Computed values

- CaLa2ZrSe6 (C2/m): r²SCAN mass density 5.51 g cm⁻³, E_hull (compound itself excluded from the hull) 74 meV per atom, cohesive energy E_c 5.14 eV per atom
- CuFeBr4 (P-42c): r²SCAN+U+rVV10 mass density 4.38 g cm⁻³
- Bi2O3 (R3): r²SCAN mass density 8.14 g cm⁻³, cohesive energy E_c 3.75 eV per atom [measured: Bi2O3 (P21/c): cohesive energy = 1735.6 kJ/mol (298 K, enthalpy of atomisation at 298.15 K); Bi2O3 (monoclinic, P21/c): density = 9200 kg/m³]
- V4Sb5 (Pmma): r²SCAN+rVV10 mass density 6.80 g cm⁻³, cohesive energy E_c 3.94 eV per atom, total DOS at the Fermi energy 0.286 per eV per atom
- NiBSb2 (I4/mmm): r²SCAN+rVV10 mass density 7.18 g cm⁻³, E_hull (compound itself excluded from the hull) 257 meV per atom, cohesive energy E_c 4.10 eV per atom, total DOS at the Fermi energy 0.36 per eV per atom
- Ir2SiO7 (R-3m): r²SCAN+rVV10 mass density 7.06 g cm⁻³, E_hull (compound itself excluded from the hull) 308 meV per atom, cohesive energy E_c 5.20 eV per atom
- AlGeSe (R-3m): r²SCAN+rVV10 mass density 4.09 g cm⁻³, E_hull (compound itself excluded from the hull) 13 meV per atom
- TiMn (Pm-3m): r²SCAN mass density 6.15 g cm⁻³, E_hull (compound itself excluded from the hull) -21 meV per atom, cohesive energy E_c 4.08 eV per atom, total DOS at the Fermi energy 0.87 per eV per atom
- Th2Se3 (Pnma): r²SCAN mass density 8.70 g cm⁻³, E_hull (compound itself excluded from the hull) 10 meV per atom, cohesive energy E_c 5.84 eV per atom, total DOS at the Fermi energy 0.41 per eV per atom
- C15 NbCo2 (Fd-3m): r²SCAN+rVV10 mass density 9.07 g cm⁻³, E_hull (compound itself excluded from the hull) 10 meV per atom, cohesive energy E_c 5.66 eV per atom, total DOS at the Fermi energy 0.67 per eV per atom
- HfGe3 (Pmma): r²SCAN mass density 8.67 g cm⁻³, E_hull (compound itself excluded from the hull) 34 meV per atom, cohesive energy E_c 4.83 eV per atom, total DOS at the Fermi energy 0.21 per eV per atom
- CrGe2O6 (I41md): r²SCAN+U mass density 5.78 g cm⁻³